First-principles data

crystal  case  method  remark  result
bare β-Si3N4 (0001) surface  surface Si atom (bonded to 3 N, and to C of the adsorbate; 0.3 Å below the adsorbate-free surface's top heavy atom) beside reacted Pt(MeCp)Me3 (split into C9H15Pt (on N and Si) and H (on N)), coverage 0.67 per nm²  PBEsol ΔSCF on r²SCAN+rVV10 geometries  its lab check passed, but had no case like this; the surface is metastable, as it has a lower form; other products may be lower  binding energy Eb of the silicon 2p3/2 level with respect to the vacuum level of the surface without adsorbates (calibrated to one measured line) 106.34 eV; Si 2p3/2 relative binding energy (substrate line set to zero) -0.38 eV
(OH + H)/AlN(10-10) (one Al-OH bond per top Al, one N-H bond per top N)  Si atom (in Cl5Si2; bonded to 3 Cl and Si) of the adsorbed product of the step O-H* + Si2Cl6 → O-Si(SiCl3)Cl2* + HCl (SiCl3 = trichlorosilyl), coverage 1.08 per nm²  HSE06 ΔSCF on r²SCAN+rVV10 geometries  its lab check passed, but had no case like this; the surface is metastable, as it has a lower form; the product may have lower forms  binding energy Eb of the silicon 2p3/2 level with respect to the vacuum level of the surface without adsorbates (calibrated to one measured line) 107.91 eV
amorphous SiO2 surface with OSiMe3 and OH densities of 2.1 and 2.1 nm⁻², respectively  surface Si atom (bonded to O and 2 C, and to O of the adsorbate; 1.8 Å below the adsorbate-free surface's top heavy atom) beside reacted MeCHO (turned into C3H7O (with CH3 from the slab, on Si)), coverage 0.69 per nm²  PBEsol ΔSCF on r²SCAN+rVV10 geometries  its lab check passed, but had no case like this; one small patch, and a learned potential made the glass; the surface is metastable, as it has a lower form; other products may be lower  binding energy Eb of the silicon 2p3/2 level with respect to the vacuum level of the surface without adsorbates (calibrated to one measured line) 106.05 eV; Si 2p3/2 relative binding energy (substrate line set to zero) -2.07 eV
clean (001)-oriented C54 TiSi2 surface  Si atom (bonded to 3 H and N, and to Ti of the surface) of intact adsorbed SiH3(NiPr2), coverage 0.64 per nm²  PBEsol ΔSCF on r²SCAN+rVV10 geometries  its lab check passed, but had no case like this; the thin slab distorts; the surface is metastable, as it has a lower form; a bond of the surface opens  Si 2p3/2 binding energy (referenced to the Fermi level, calibrated to one measured line) 100.28 eV; Si 2p3/2 relative binding energy (substrate line set to zero) 1.12 eV
hydroxylated α-Al2O3(0001) slab carrying 15.3 bridging OH groups per square nanometer of surface  Si atom (in a molecule with no bond to the surface; bonded to N and 3 C) of intact adsorbed SiMe3(NMe2), coverage 0.73 per nm²  PBEsol ΔSCF on r²SCAN+rVV10 geometries  its lab check passed, but had no case like this  binding energy Eb of the silicon 2p3/2 level with respect to the vacuum level of the surface without adsorbates (calibrated to one measured line) 105.24 eV
Si(100)-(2×1), with one H on each dimer atom  surface Si atom (bonded to 4 Si, and to Co of the adsorbate; 1.3 Å below the adsorbate-free surface's top heavy atom) beside the adsorbed product of the step Si-H* + CoCp(CO)2 → Si-Co(CO)2* + CpH, coverage 0.85 per nm²  r²SCAN ΔSCF on r²SCAN+rVV10 geometries  its lab check passed, but had no case like this; the product may have lower forms  binding energy Eb of the silicon 2p3/2 level with respect to the vacuum level of the surface without adsorbates (calibrated to one measured line) 103.88 eV; Si 2p3/2 relative binding energy (substrate line set to zero) 0.03 eV; initial-state part of BE(Si 2p3/2) − BE(substrate Si 2p3/2) -0.02 eV; final-state component of the Si 2p3/2 CLS (referenced to the substrate line) 0.05 eV
hydroxylated m-ZrO2(001) at a bridging OH coverage of 7.5 nm⁻²  Si atom (in C3H9Si; bonded to 3 C, and to O of the surface) of reacted SiMe3Cl (split into C3H9Si (on O) and Cl (on Zr)), coverage 0.93 per nm²  PBEsol ΔSCF on r²SCAN+rVV10 geometries  its lab check passed, but had no case like this; other products may be lower  binding energy Eb of the silicon 2p3/2 level with respect to the vacuum level of the surface without adsorbates (calibrated to one measured line) 105.69 eV
pristine rhodium (111) substrate  Si atom (bonded to 4 Br) of intact adsorbed SiBr4, coverage 1.01 per nm²  PBEsol ΔSCF on r²SCAN+rVV10 geometries  its lab check passed, but had no case like this; at best metastable, as a reacted form is lower  Si 2p3/2 binding energy (referenced to the Fermi level, calibrated to one measured line) 102.03 eV